Simulation summary

1. Ga3ScHO5 (space group C2/m): HSE06 calculated electronic band gap 4.0 eV
2. BiCoO5P (space group P2_1/c): r2SCAN+U calculated electronic band gap 3.7 eV
3. K4MgP14 (space group P2/c): LAK calculated electronic band gap 2.5 eV
4. Ge2B2As4O13 (space group Pba2): HSE06 calculated electronic band gap 5.7 eV
5. Ga2MgGeN4 (space group I-4): HSE06 calculated electronic band gap 3.3 eV
6. SiB4O8 (space group I-4): r²SCAN calculated electronic band gap 6.2 eV
7. MgAg2GeTe4 (space group I-4): r2SCAN+rVV10 calculated electronic band gap 0.7 eV
8. sodium actinium sulfide (NaAcS2) (space group R-3m): r2SCAN+rVV10 calculated electronic band gap 3.1 eV